Simulation summary

Q: What does DFT (r2SCAN) give for MoFe$_{3}$B$_{4}$ (Pm, no. 6)?
A: The shear modulus is 160 GPa and the elastic modulus is 392 GPa.

Task: estimate the DFT (r2SCAN) result for LiZrCu$_{4}$ (F$\bar{4}$3m, no. 216).
Answer: shear modulus 53 GPa and elastic modulus 140 GPa

Q: What does r²SCAN+U give for GaVO$_{4}$ (P$\bar{1}$, no. 2)?
A: The shear modulus is 49 GPa and the elastic modulus is 128 GPa.

Task: estimate the DFT (r2SCAN) result for Zr3SiC2 (P63/mmc).
Answer: shear modulus 121 GPa and elastic modulus 296 GPa

Task: estimate the DFT (r2SCAN) result for ZrRu3C (Pm-3m).
Answer: shear modulus 167 GPa and elastic modulus 417 GPa

Q: What does DFT (r2SCAN) give for RuIr4 (I4/m)?
A: The shear modulus is 246 GPa and the elastic modulus is 605 GPa.

Task: estimate the DFT (r2SCAN) result for AmTe (Fm-3m).
Answer: shear modulus 26 GPa and elastic modulus 64 GPa

Task: estimate the DFT (r2SCAN) result for Li$_{2}$VS$_{2}$ (P$\bar{3}$m1, no. 164).
Answer: shear modulus 43 GPa and elastic modulus 105 GPa